| formula | case | functional | remark | lower-bound estimate of the decadic logarithm of the uptake-rate ratio of TiN(100) to Si3N4 at 150 °C | upper estimate of the log10 relative uptake rate, TiN (100) versus Si3N4, at 150 °C |
|---|---|---|---|---|---|
| bare TiN(100) versus amorphous Si3N4 with 4.3 NH2 and 4.3 NH per nm² | initial uptake of (2,4-dimethylpentadienyl)(ethylcyclopentadienyl)ruthenium after the inhibitor ethanol (100 Pa; a full layer wherever it stays), precursor at 10 Pa | transition-state theory on r2SCAN+rVV10 (no better than guessing on published processes) | this method missed its lab check on sticking probabilities; first steps on ideal surfaces, not a film's selectivity; one patch of a glass that a learned potential made; the limits are for a further step that takes 1 s or no time; the slab has a lower form; this approach missed its lab check on selectivity; uptake on Si3N4 is rough; uptake on TiN(100) is rough | -64.5 | -56.8 |